Computed values

r²SCAN+rVV10 gives amorphous Si77N18B5 (ρ = 2.387 g/cm³) (remark: a learned potential made the glass) a scalar pressure P of -1.2 GPa. r²SCAN+rVV10 gives amorphous Si93O7 (ρ = 2.376 g/cm³) (remark: a learned potential made the glass) an ion-clamped dielectric constant of 19.1 and a static dielectric constant ε0 of 21.4.